Simulation summary

amorphous As2Se3, one H2O molecule, at one cell's bottleneck, centred 2.18 Å from the nearest atom of the undisturbed glass, closest contact H to Se 2.22 Å
functional: r²SCAN+rVV10
remark: not checked against measurements; a learned potential made the glass; a lower path may be missing
Ea for permeation (highest transition state on the easiest route through the glass vs. the free gas): 0.25 eV
percolation barrier for diffusion through the glass, measured from the deepest site: 0.85 eV
ZPVE contribution to the permeation energy barrier: 0.08 eV

amorphous-phase Hf₂Si₂O₅N₂, one He atom, at one cell's bottleneck, in a ring of 2 Hf, 2 Si, 2 N and 2 O atoms, centred 1.84 Å from the nearest atom of the undisturbed glass, closest contact He to O 2.06 Å
functional: PBE0-D3(BJ) on r²SCAN+rVV10 geometries
remark: not checked against measurements; a learned potential made the glass
Ea for permeation (highest transition state on the easiest route through the glass vs. the free gas): 1.65 eV

amorphous-phase ZrSiO₄, one triplet O2 molecule, at one cell's bottleneck, in a ring of 2 Zr, 3 Si and 5 O atoms, centred 1.89 Å from the nearest atom of the undisturbed glass, closest contact O to O 2.21 Å
functional: r²SCAN on r²SCAN+rVV10 geometries
remark: not checked against measurements; a learned potential made the glass; the search can miss sites where the gas takes an electron or reacts
Ea for permeation (highest transition state on the easiest route through the glass vs. the free gas): 2.38 eV
percolation barrier for diffusion through the glass, measured from the deepest site: 1.93 eV

amorphous CaMgSi2O6, one H2 molecule
functional: r²SCAN on r²SCAN+rVV10 geometries
remark: not checked against measurements; a learned potential made the glass; in some cells a lower path may be missing, or one of the path's saddles is unconfirmed, so the barrier may be too low
energy barrier for permeation from the gas phase to the highest saddle point on the most favourable path through the glass, median across 5 simulation cells: 1.04 eV
median diffusion activation energy ED (5 cells, maximum along the most favourable pathway through the glass, measured from the most stable site): 0.95 eV

borosilicate glass with four B to 15 Si (modelled as Si30B8O72), one He atom, at one cell's bottleneck, in a ring of 8 Si, 2 B and 10 O atoms, centred 1.99 Å from the nearest atom of the undisturbed glass, closest contact He to O 2.23 Å
functional: r²SCAN+rVV10
remark: not checked against measurements; the glass is a bond-switching model
Ea for permeation (highest transition state on the easiest route through the glass vs. the free gas): 0.35 eV
percolation barrier for diffusion through the glass, measured from the deepest site: 0.40 eV
ZPVE contribution to the permeation energy barrier: 0.05 eV

amorphous-phase GeSe, one He atom, at one cell's bottleneck, in a ring of 11 Ge and 8 Se atoms, centred 2.29 Å from the nearest atom of the undisturbed glass, closest contact He to Ge 2.53 Å
functional: PBE0-D3(BJ) on r²SCAN+rVV10 geometries
remark: not checked against measurements; a learned potential made the glass
Ea for permeation (highest transition state on the easiest route through the glass vs. the free gas): 0.72 eV
percolation barrier for diffusion through the glass, measured from the deepest site: 0.67 eV

amorphous-phase Y₂Si₂O₇, one triplet O2 molecule, at one cell's bottleneck, in a ring of 2 Y, 3 Si and 5 O atoms, centred 1.61 Å from the nearest atom of the undisturbed glass, closest contact O to O 2.32 Å
functional: r²SCAN+rVV10
remark: not checked against measurements; a learned potential made the glass; bonds of the glass change; the search can miss sites where the gas takes an electron or reacts; a lower path may be missing
Ea for permeation (highest transition state on the easiest route through the glass vs. the free gas): 3.07 eV
percolation barrier for diffusion through the glass, measured from the deepest site: 3.07 eV
ZPVE contribution to the permeation energy barrier: 0.06 eV

amorphous-phase TiSi₂O₆, one He atom, at one cell's bottleneck, in a ring of 1 Ti, 7 Si and 8 O atoms, centred 1.73 Å from the nearest atom of the undisturbed glass, closest contact He to O 2.40 Å
functional: r²SCAN on r²SCAN+rVV10 geometries
remark: not checked against measurements; a learned potential made the glass
Ea for permeation (highest transition state on the easiest route through the glass vs. the free gas): 0.28 eV
percolation barrier for diffusion through the glass, measured from the deepest site: 0.28 eV

amorphous SnO2, one N2 molecule, at one cell's bottleneck, in a ring of 6 Sn and 6 O atoms, centred 1.28 Å from the nearest atom of the undisturbed glass, closest contact N to O 2.17 Å
functional: r²SCAN+rVV10
remark: not checked against measurements; a learned potential made the glass; bonds of the glass change; for the intact gas, which may also react with the glass; a lower path may be missing
Ea for permeation (highest transition state on the easiest route through the glass vs. the free gas): 4.81 eV
percolation barrier for diffusion through the glass, measured from the deepest site: 2.84 eV
ZPVE contribution to the permeation energy barrier: 0.08 eV

amorphous-phase GeS₂, one H2O molecule, at one cell's bottleneck, centred 2.45 Å from the nearest atom of the undisturbed glass, closest contact H to S 2.22 Å
functional: rev-vdW-DF2 on r²SCAN+rVV10 geometries
remark: not checked against measurements; a learned potential made the glass
Ea for permeation (highest transition state on the easiest route through the glass vs. the free gas): -0.01 eV
percolation barrier for diffusion through the glass, measured from the deepest site: 0.50 eV

amorphous ZnSnO3, one H2 molecule, at one cell's bottleneck, centred 1.38 Å from the nearest atom of the undisturbed glass, closest contact H to Zn 1.87 Å
functional: r²SCAN+rVV10
remark: not checked against measurements; a learned potential made the glass; bonds of the glass change; for the intact gas, which may also react with the glass; the gas reacts beyond the saddle; the energy may include a settling of the glass
Ea for permeation (highest transition state on the easiest route through the glass vs. the free gas): 1.61 eV
percolation barrier for diffusion through the glass, measured from the deepest site: 1.35 eV
ZPVE contribution to the permeation energy barrier: 0.16 eV

amorphous-phase GeO₂, one H2O molecule, at one cell's bottleneck, centred 2.72 Å from the nearest atom of the undisturbed glass, closest contact H to O 1.99 Å
functional: PBE0-D3(BJ) on r²SCAN+rVV10 geometries
remark: not checked against measurements; a learned potential made the glass; what the saddle joins is unconfirmed; one of the path's saddles is unconfirmed, so the barrier may be too low; a lower path may be missing
Ea for permeation (highest transition state on the easiest route through the glass vs. the free gas): -0.22 eV
percolation barrier for diffusion through the glass, measured from the deepest site: 0.65 eV

Si-rich a-SiN:H with 13 at.% H (Si₅₂N₅₆H₁₆ model), one Ar atom, at one cell's bottleneck, in a ring of 6 Si and 4 N atoms, centred 1.83 Å from the nearest atom of the undisturbed glass, closest contact Ar to N 2.42 Å
functional: r²SCAN on r²SCAN+rVV10 geometries
remark: not checked against measurements; the glass is a bond-switching model
Ea for permeation (highest transition state on the easiest route through the glass vs. the free gas): 5.26 eV
percolation barrier for diffusion through the glass, measured from the deepest site: 5.11 eV

amorphous-phase Sc₂O₃, one He atom, at one cell's bottleneck, in a ring of 5 Sc and 5 O atoms, centred 1.62 Å from the nearest atom of the undisturbed glass, closest contact He to O 2.03 Å
functional: r²SCAN+rVV10
remark: not checked against measurements; a learned potential made the glass; bonds of the glass change
Ea for permeation (highest transition state on the easiest route through the glass vs. the free gas): 1.71 eV
percolation barrier for diffusion through the glass, measured from the deepest site: 1.18 eV
ZPVE contribution to the permeation energy barrier: 0.08 eV

amorphous-phase Na₂Si₂O₅, one N2 molecule
functional: rev-vdW-DF2 on r²SCAN+rVV10 geometries
remark: not checked against measurements; a learned potential made the glass; in some cells a lower path may be missing, or what the saddle joins is unconfirmed, or the barrier is only a lower bound for its path, or one of the path's saddles is unconfirmed, so the barrier may be too low
energy barrier for permeation from the gas phase to the highest saddle point on the most favourable path through the glass, median across 5 simulation cells: 1.53 eV
median diffusion activation energy ED (5 cells, maximum along the most favourable pathway through the glass, measured from the most stable site): 1.51 eV

amorphous SiO_x (x = 1.5) in a supercell of composition Si₄₄O₆₆, one NH3 molecule
functional: r²SCAN on r²SCAN+rVV10 geometries
remark: not checked against measurements; the glass is a bond-switching model; for the intact gas, which may also react with the glass; in some cells a lower path may be missing, or the gas only turns or shifts at the saddle, or one of the path's saddles is unconfirmed, so the barrier may be too low
energy barrier for permeation from the gas phase to the highest saddle point on the most favourable path through the glass, median across 5 simulation cells: 0.92 eV
median diffusion activation energy ED (5 cells, maximum along the most favourable pathway through the glass, measured from the most stable site): 1.38 eV

amorphous-phase HfAl₂O₅, one Ar atom
functional: r²SCAN on r²SCAN+rVV10 geometries
remark: not checked against measurements; a learned potential made the glass; in some cells the top is approximate, as no saddle converged, or one of the path's saddles is unconfirmed, so the barrier may be too low, or a lower path may be missing
energy barrier for permeation from the gas phase to the highest saddle point on the most favourable path through the glass, median across 5 simulation cells: 5.54 eV

amorphous La2Si2O7, one H2O molecule, at one cell's bottleneck, in a ring of 3 La, 1 Si and 4 O atoms, centred 1.66 Å from the nearest atom of the undisturbed glass, closest contact H to O 1.40 Å
functional: r²SCAN+rVV10
remark: not checked against measurements; a learned potential made the glass; bonds of the glass change; for the intact gas, which may also react with the glass
Ea for permeation (highest transition state on the easiest route through the glass vs. the free gas): 0.71 eV
ZPVE contribution to the permeation energy barrier: 0.11 eV

amorphous-phase MgSiO₃, one Ar atom, at one cell's bottleneck, in a ring of 3 Mg, 3 Si and 6 O atoms, centred 2.03 Å from the nearest atom of the undisturbed glass, closest contact Ar to O 2.45 Å
functional: r²SCAN+rVV10
remark: not checked against measurements; a learned potential made the glass; bonds of the glass change; one of the path's saddles is unconfirmed, so the barrier may be too low; a lower path may be missing
Ea for permeation (highest transition state on the easiest route through the glass vs. the free gas): 3.11 eV
percolation barrier for diffusion through the glass, measured from the deepest site: 2.69 eV
ZPVE contribution to the permeation energy barrier: 0.03 eV

porous organosilicate glass (SiCOH) with two methyl groups to three Si (modelled as Si27C18O45H54), one NO molecule, at one cell's bottleneck, centred 3.03 Å from the nearest atom of the undisturbed glass, closest contact O to H 2.99 Å
functional: r²SCAN+rVV10
remark: not checked against measurements; the glass is a bond-switching model; the search can miss sites where the gas takes an electron or reacts; a lower path may be missing; the top is approximate, as no saddle converged
Ea for permeation (highest transition state on the easiest route through the glass vs. the free gas): -0.12 eV
percolation barrier for diffusion through the glass, measured from the deepest site: 0.12 eV
ZPVE contribution to the permeation energy barrier: 0.01 eV

amorphous SiO_x (x = 1.75) in a supercell of composition Si₄₀O₇₀, one HF molecule, at one cell's bottleneck, in a ring of 7 Si and 5 O atoms, centred 2 Å from the nearest atom of the undisturbed glass, closest contact H to O 1.42 Å
functional: r²SCAN on r²SCAN+rVV10 geometries
remark: not checked against measurements; the glass is a bond-switching model
Ea for permeation (highest transition state on the easiest route through the glass vs. the free gas): 0.45 eV
percolation barrier for diffusion through the glass, measured from the deepest site: 0.88 eV

amorphous-phase Al₃O₃N, one triplet O2 molecule, at one cell's bottleneck, in a ring of 5 Al and 5 O atoms, centred 1.22 Å from the nearest atom of the undisturbed glass, closest contact O to O 1.98 Å
functional: r²SCAN on r²SCAN+rVV10 geometries
remark: not checked against measurements; a learned potential made the glass; bonds of the glass change; the search can miss sites where the gas takes an electron or reacts; for the intact gas, which may also react with the glass; the gas is partly an ion, which semilocal DFT favours; some of the gas's spin passes to the glass; a lower path may be missing
Ea for permeation (highest transition state on the easiest route through the glass vs. the free gas): 5.51 eV
percolation barrier for diffusion through the glass, measured from the deepest site: 4.20 eV

amorphous-phase GeSe₂, one CH4 molecule, at one cell's bottleneck, centred 2.5 Å from the nearest atom of the undisturbed glass, closest contact H to Se 2.51 Å
functional: r²SCAN+rVV10
remark: not checked against measurements; a learned potential made the glass
Ea for permeation (highest transition state on the easiest route through the glass vs. the free gas): 0.88 eV
percolation barrier for diffusion through the glass, measured from the deepest site: 1.17 eV
ZPVE contribution to the permeation energy barrier: 0.08 eV

a-SiBCN containing 8 at.% H (Si₂₈B₂₄N₅₄C₈H₁₀ cell), one NO molecule, at one cell's bottleneck, centred 1.73 Å from the nearest atom of the undisturbed glass, closest contact O to H 2.03 Å
functional: r²SCAN on r²SCAN+rVV10 geometries
remark: not checked against measurements; the glass is a bond-switching model; the search can miss sites where the gas takes an electron or reacts; for the intact gas, which may also react with the glass; what the saddle joins is unconfirmed; the barrier is only a lower bound for its path; the top is approximate, as no saddle converged
Ea for permeation (highest transition state on the easiest route through the glass vs. the free gas): 0.38 eV
percolation barrier for diffusion through the glass, measured from the deepest site: 0.60 eV